Calculated properties

Calculations on InIBr₂ [C2/m, monoclinic] with r²SCAN+rVV10 yield a V/N of 33.9 Å^3/atom.

Calculations on Mg2Au5Ga [Pbam] with r²SCAN yield a σ_abs/V for a small spherical nanoparticle in water at λ = 400–700 nm of 14 μm²/μm³ and a σ_abs/V for a small spherical nanoparticle in water at λ = 700–1350 nm of 2.2 μm²/μm³.

With r²SCAN, we obtain for AcBS₃ [Pna2₁, orthorhombic] an electron effective mass m* of 2.30 m_e.

Calculations on Cr₅SnSe₈ [Cm, monoclinic] with r²SCAN yield a Sn local moment of 0.08 μB.

Calculations on Cs₂Ce₂O₅ [C2/m, monoclinic] with HSE06 yield a calculated Eg^dir of 3.82 eV, a calculated energy gap including spin-orbit interaction of 3.69 eV and a calculated direct gap Eg,dir with spin-orbit coupling included of 3.69 eV.

Calculations on Ba₅P₈ [C2/m, monoclinic] with r²SCAN+rVV10 yield an electron effective mass m* of 0.60 m_e.

With r²SCAN, we obtain for Y₂ThRu₃ [P3̄m1, trigonal] a real part of the dielectric function at 633 nm of 2.5 and an imaginary dielectric function ε2(633 nm) of 14.

Calculations on RbNa₂SbO₄ [I4̄2m, tetragonal] with r²SCAN+SOC yield a SOC-induced valence-band spin splitting of 0.00 meV and a magnitude of the conduction-band spin splitting of 0.00 meV.

Calculations on MoFe₂B [Cmcm, orthorhombic] with r²SCAN yield a mean Bader effective charge QB of Mo of 0.63 e, a mean Bader effective charge QB of Fe of 0.12 e and a mean Bader effective charge QB of B of -0.88 e.

With r²SCAN, we obtain for LaY₂Cu₃ [P4/mmm, tetragonal] a C11 of 105 GPa, a C12 of 47.1 GPa, a C13 of 49.4 GPa, a C33 of 110 GPa, a C44 of 28.0 GPa and a C66 of 35.3 GPa.

Calculations on W3Ni2Ir2 [Cmmm] with r²SCAN yield a calculated energy gap including spin-orbit interaction of 0.00 eV.

Calculations on La₃Mg₃Al₈ [Immm, orthorhombic] with r²SCAN (remark: metallic, and in good metals electrons carry most of the heat) yield a bulk-to-shear modulus ratio of 1.48, a longitudinal acoustic velocity of 5.69 km/s, a speed of sound (transverse waves) of 3.39 km/s, a mean sound speed of 3.76 km/s, a Debye temperature of 396 K and a minimum phonon thermal conductivity of 0.87 W/(m·K).

With r²SCAN+rVV10, we obtain for TcClF₃ [Cmmm, orthorhombic] a magnetization M of 0.00 μB per atom.

With r²SCAN+U, we obtain for olivine-type LiCoAsO₄ a C11 of 147 GPa, a C12 of 64.8 GPa, a C13 of 55.3 GPa, a C22 of 171 GPa, a C23 of 43.5 GPa and a C33 of 197 GPa.

Calculations on K₆AlP₃ [P2₁/m, monoclinic] with r²SCAN+rVV10 yield an energy separation between the two highest valence bands of 0.20 eV.

With HSE06, we obtain for KCrW₂O₈ [P3̄m1, trigonal] a largest magnitude of the magnetisation integrated over one Cr-centred atomic sphere of 2.41 μB.

Calculations on TaPt9Sn2 [P4/mmm] with r²SCAN yield a Fermi-level DOS projected onto Ta 5d orbitals (per eV per Ta atom) of 0.46, a Fermi-level DOS projected onto Pt 5d orbitals (per eV per Pt atom) of 0.23, a Fermi-level DOS projected onto Sn 5s orbitals (per eV per Sn atom) of 0.011 and a Fermi-level DOS projected onto Sn 5p orbitals (per eV per Sn atom) of 0.38.

Calculations on ZrFe₃Ge₂ [P6₃/mmc, hexagonal] with r²SCAN yield a formation energy per atom of -0.31 eV/atom.

With r²SCAN+rVV10, we obtain for Ca₂PaPuAs₄ [P2/m, monoclinic] a magnetization M of 0.62 μB per atom.

Calculations on Co₃Ga₂Ge [Cmmm, orthorhombic] with r²SCAN yield a resistivity–mean free path product along the worst axis of 12.0 ×10⁻¹⁶ Ω m² and a spin polarization of the current of 43 %.

With r²SCAN, we obtain for Ba₃PdZn [P2₁/m, monoclinic] a bulk modulus B0 of 16 GPa.

With r²SCAN, we obtain for Sc₂Co₂CuZn₅ [P4/mbm, tetragonal] a Fermi-level DOS projected onto Sc 3d orbitals (per eV per Sc atom) of 0.88, a Fermi-level DOS projected onto Co 3d orbitals (per eV per Co atom) of 0.79, a Fermi-level DOS projected onto Cu 3d orbitals (per eV per Cu atom) of 0.11 and a Fermi-level DOS projected onto Zn 3d orbitals (per eV per Zn atom) of 0.014.

With r²SCAN, we obtain for Ir₅Al [Cmmm, orthorhombic] an avg. Bader vol. (Ir) of 16.1 Å3 and an avg. Bader vol. (Al) of 4.4 Å3.

Calculations on Ti₅Co₄Au [P4/mmm, tetragonal] with r²SCAN yield a d(log moment)/d(log volume) of 1.79 and a B of 157 GPa.

Calculations on KPuVBr₆ [P3̄1c, trigonal] with r²SCAN+U yield a formation energy per atom of -1.73 eV/atom.

With HSE06, we obtain for CsPbCoCl₅ [C2/c, monoclinic] a calculated Eg^dir of 3.99 eV and a calculated energy gap including spin-orbit interaction of 3.82 eV.

With HSE06, we obtain for KSrAs [Pnma, orthorhombic] a calculated Eg of 1.96 eV.

With r²SCAN, we obtain for MgHfNi2 [P4/mmm] a σ_abs/V for a small spherical nanoparticle in water at λ = 400–700 nm of 19 μm²/μm³ and a σ_abs/V for a small spherical nanoparticle in water at λ = 700–1350 nm of 8.3 μm²/μm³.

With r²SCAN, we obtain for CeIr₃ [R3̄m, rhombohedral] a saturation magnetization of 0.013 T and a spin polarization P at the Fermi energy of 1 %.

Calculations on C₁₂H₁₄O₇ [P2₁, monoclinic] with r²SCAN+rVV10 yield a me* along a of 21 m_e and an effective mass of electrons along the crystallographic b axis of 30 m_e.

With r²SCAN+rVV10, we obtain for MgHgTe2 [Pmn21] an avg. Bader vol. (Mg) of 7.7 Å3, an avg. Bader vol. (Hg) of 29.7 Å3 and an avg. Bader vol. (Te) of 49.4 Å3.

Calculations on SrYCu10 [Pmmm] with r²SCAN yield an interband ε2 at 0.5 eV of 84, an interband ε2 at 0.75 eV of 52, an interband ε2 at 1 eV of 28, an interband ε2 at 1.25 eV of 17, an interband ε2 at 1.5 eV of 11 and an interband ε2 at 2 eV of 9.0.